1. TiTaC [Imma, No. 74]: GGA-PBE density of states within about 0.4 eV of the Fermi level 0.624 states/eV per atom
2. LiSrTiH6 [F-43m], -1% uniaxial strain along [111]: HSE (remark: doubtful: the cells may be in different spin or electronic states, so their differences needn't come from the stated change) largest spin moment on one atom 0.852 μB
3. GaAlN2 [P3m1, No. 156], +1% axial strain in the [1-100] direction: GGA-PBE calculated smallest direct gap 2.835 eV
4. CoNiAl [P3m1, No. 156]: EAM (force field) (remark: doubtful: it relaxed to a cell whose proportions differ from the given one's by over 8%) shear modulus (Hill average) 37.02 GPa, Young's modulus (Hill average) 97.45 GPa, elastic constant C11 150.5 GPa, elastic constant C12 64.06 GPa, elastic constant C13 49.80 GPa, elastic constant C33 167.2 GPa